RPBE ΔSCF on r²SCAN+rVV10 geometries run on Ru(0001) with one hcp-bound O atom per four top-layer Ru atoms (2×2 periodicity), C atom (bonded to 2 H, O and C; one of 3 alike) of intact adsorbed (3-aminopropyl)triethoxysilane, adsorption density 0.57 nm⁻² (remark: its lab check passed, but had no case like this; the hole is probably overscreened in this small cell) finished: C 1s binding energy (referenced to the Fermi level, calibrated to one measured line) = 287.23 eV
PBEsol ΔSCF on r²SCAN+rVV10 geometries run on bare (010) surface of NiSi (space group Pnma, b < a and b < c), C atom (bonded to 3 H and N) of intact adsorbed MeNH2, adsorption density 0.89 nm⁻² (remark: its lab check passed, but had no case like this; the thin slab distorts; the surface is metastable, as it has a lower form) finished: C 1s binding energy (referenced to the Fermi level, calibrated to one measured line) = 286.62 eV
RPBE ΔSCF on r²SCAN+rVV10 geometries run on bare W(110), C atom (bonded to 2 F and C, and to W of the surface; one of 2 alike) of intact adsorbed hexafluorobutadiene, coverage 0.88 per nm² (remark: its lab check passed, but had no case like this; at best metastable, as a reacted form is lower) finished: C 1s binding energy (referenced to the Fermi level, calibrated to one measured line) = 287.33 eV
PBEsol ΔSCF on r²SCAN+rVV10 geometries run on OCH3-functionalized α-cristobalite SiO2(101) (4.9 groups/nm²), surface C atom (bonded to 3 H, and to O of the adsorbate; 0.7 Å above the adsorbate-free surface's top heavy atom) beside reacted H2O (split into CH4O (with CH3 from the slab, with no bond to the surface) and H (on O)), adsorption density 0.61 nm⁻² (remark: its lab check passed, but had no case like this; other products may be lower) finished: EB(C 1s) (adsorbate-free surface E_vac = 0, calibrated to one experimental line) = 291.19 eV
r²SCAN ΔSCF on r²SCAN+rVV10 geometries run on OH-terminated m-HfO2(001) (7.6 bridging OH nm⁻²), C atom (bonded to 3 H and O) of intact adsorbed MeOH, adsorption density 0.95 nm⁻² (remark: its lab check passed, but had no case like this) finished: EB(C 1s) (adsorbate-free surface E_vac = 0, calibrated to one experimental line) = 292.15 eV
PBEsol ΔSCF on r²SCAN+rVV10 geometries run on pristine TiN(100), C atom (in C4H10N; bonded to 2 H, N and C; one of 2 alike) of the adsorbed product of the step SiH2(NEt2)2 → SiH2(NEt2)* + NEt2*, adsorption density 0.86 nm⁻² (remark: its lab check passed, but had no case like this; the program warned about the relaxation's electronic state; the product may have lower forms; the hole is probably overscreened in this small cell) finished: C 1s binding energy (referenced to the Fermi level, calibrated to one measured line) = 286.18 eV
r²SCAN ΔSCF on r²SCAN+rVV10 geometries run on pristine rhodium (111) substrate, C atom (in C5H7O2; bonded to O and 2 C, and to Rh of the surface; one of 2 alike) of the adsorbed product of the step Cu(acac)2 → Cu(acac)* + acac*, adsorption density 1.01 nm⁻² (remark: its lab check passed, but had no case like this; the product may have lower forms) finished: C 1s binding energy (referenced to the Fermi level, calibrated to one measured line) = 284.95 eV
PBEsol ΔSCF on r²SCAN+rVV10 geometries run on pristine GaAs(110), C atom (bonded to 3 H and Si; one of 6 alike) of intact adsorbed SiMe3(NHSiMe3), adsorption density 0.74 nm⁻² (remark: its lab check passed, but had no case like this) finished: EB(C 1s) (adsorbate-free surface E_vac = 0, calibrated to one experimental line) = 289.64 eV
PBEsol ΔSCF on r²SCAN+rVV10 geometries run on hydroxyl-terminated bixbyite In2O3(111) with 3.4 bridging OH groups per square nanometer, C atom (in C8H25HfN4; bonded to 3 H and N; one of 8 alike) of reacted Hf(NMe2)4 (turned into C8H25HfN4 (with H from the slab, on In and O)), adsorption density 0.56 nm⁻² (remark: its lab check passed, but had no case like this; other products may be lower) finished: EB(C 1s) (adsorbate-free surface E_vac = 0, calibrated to one experimental line) = 289.84 eV
r²SCAN ΔSCF on r²SCAN+rVV10 geometries run on clean, distorted cubic TaN(100) surface, C atom (bonded to H and 2 C, and to Ta of the surface; C-C 1.39 to 1.52 Å, C-surface Ta 2.47 Å) of intact adsorbed Ru(EtCp)2, adsorption density 0.65 nm⁻² (remark: its lab check passed, but had no case like this; the thin slab distorts; the surface is metastable, as it has a lower form; a lower magnetic state wasn't used; partly dissociated, with a bond stretched by over 18%; the slab is probably too thin, so it may be 0.4 eV off; a bond of the surface opens) finished: C 1s binding energy (referenced to the Fermi level, calibrated to one measured line) = 283.99 eV
HSE06 ΔSCF on r²SCAN+rVV10 geometries run on Si0.5Ge0.5(100)-(2×1):Cl with one Cl per dimer atom, C atom (in C2H5; bonded to 2 H and C, and to Si of the surface) of reacted AlEt3 (split into C4H10AlCl (with Cl from the slab, with no bond to the surface) and C2H5 (on Si)), adsorption density 0.82 nm⁻² (remark: its lab check passed, but had no case like this; one random arrangement of the alloy; other products may be lower) finished: EB(C 1s) (adsorbate-free surface E_vac = 0, calibrated to one experimental line) = 289.35 eV
r²SCAN ΔSCF on r²SCAN+rVV10 geometries run on pristine copper (111) substrate, C atom (in a molecule with no bond to the surface; bonded to H and 2 C; one of 6 alike) of intact adsorbed benzene, adsorption density 1.14 nm⁻² (remark: its lab check passed, but had no case like this; a charge-transfer final state, so the main line may lie higher) finished: C 1s binding energy (referenced to the Fermi level, calibrated to one measured line) = 284.46 eV
PBEsol ΔSCF on r²SCAN+rVV10 geometries run on clean hexagonal La2O3(0001), C atom (bonded to O and 2 C, and to O of the surface) of intact adsorbed acetylacetone (enol), adsorption density 0.83 nm⁻² (remark: its lab check passed, but had no case like this; at best metastable, as a reacted form is lower; a little less sure, as it converged slowly) finished: EB(C 1s) (adsorbate-free surface E_vac = 0, calibrated to one experimental line) = 292.29 eV
HSE06 ΔSCF on r²SCAN+rVV10 geometries run on Si(100)-(2×1) with the dangling bond of every dimer atom saturated by one F, C atom (in C6H15O3Si; bonded to 3 H and C; one of 3 alike) of reacted Si(OEt)4 (split into C6H15FO3Si (with F from the slab, with no bond to the surface) and C2H5O (on Si)), adsorption density 0.85 nm⁻² (remark: its lab check passed, but had no case like this; other products may be lower) finished: EB(C 1s) (adsorbate-free surface E_vac = 0, calibrated to one experimental line) = 290.27 eV
PBEsol ΔSCF on r²SCAN+rVV10 geometries run on β-Si3N4(0001):F,NH (6.0 and 6.0 nm⁻²), C atom (in C2H5; bonded to 2 H and C, and to Si of the surface) of reacted AlEt3 (split into C4H10AlF (with F from the slab, on F) and C2H5 (on Si)), adsorption density 0.67 nm⁻² (remark: its lab check passed, but had no case like this; other products may be lower) finished: EB(C 1s) (adsorbate-free surface E_vac = 0, calibrated to one experimental line) = 289.42 eV
PBEsol ΔSCF on r²SCAN+rVV10 geometries run on pristine cobalt (0001) substrate, C atom (in C11H10Co2O5; bonded to O and Co, and to 3 Co of the surface; one of 3 alike) of the adsorbed product of the step CCTBA → CO* + C11H10Co2O5* (CCTBA dissociates at its Co-C bond), adsorption density 1.19 nm⁻² (remark: its lab check passed, but had no case like this; the product may have lower forms) finished: C 1s binding energy (referenced to the Fermi level, calibrated to one measured line) = 285.64 eV